DFT results

r²SCAN on r²SCAN+rVV10 geometries gives the reaction Si-O + HF → Si-F + H-O of one molecule with one Si-O bond in porous organosilicate glass (SiCOH) with a CH3:Si ratio of 2:3 (Si27C18O45H54 model) (for the bond with the lowest-energy transition state found) (remark: barely checked against measurements; the glass is a bond-switching model; probably about 0.2 eV too low, to judge by coupled cluster on molecules) an Ea (from the molecule's lowest state next to the bond) of 1.12 eV.